First-principles data

| crystal | space group | functional | result |
|---|---|---|---|
| Ba3InTc2O9 | P63/mmc | r²SCAN | EFG Vzz (In) 0.85 ×10²¹ V/m²; electric field gradient asymmetry η at the indium nucleus 0.00; unsigned quadrupole coupling constant (QCC) of In 15.9 MHz; highest-frequency In NQR line 2.65 MHz; EFG Vzz (Tc) -2.32 ×10²¹ V/m²; electric field gradient asymmetry η at the technetium nucleus 0.00 |
| AgCa₂Ge₃ | Fmmm | r²SCAN | E_f -0.55 eV per atom |